First-principles data

RbCoMn3O8 in Cm by r2SCAN+rVV10 → shear modulus G 75 GPa, tensile modulus 197 GPa